r2SCAN+rVV10 gives CsTlSnS3 in P-1 a band centre from the valence band top (filled shells, Sn 5s) of -8.19 eV, an electrons per atom (filled shells, Sn 5p) of 2.0, an electrons per atom (filled shells, S 3p) of 4.7 and a band centre from the valence band top (filled shells, S 3p) of -1.83 eV.
DFT (r2SCAN) gives RhPtCu6 in P4/mmm a shear modulus of 52.0 GPa, a Young's modulus of 143 GPa, a Poisson ratio of 0.37, a density of 11.4 g/cm³, a hydrostatic bulk modulus of 189 GPa and a universal anisotropy index of 2.6.
DFT (r2SCAN) gives Sc6Ge2SeS3 in C2/m an elastic constant (C46) of -9.7 GPa.
DFT (r2SCAN) gives Cu2InGaSe4 in I-4 a bulk modulus of 65 GPa.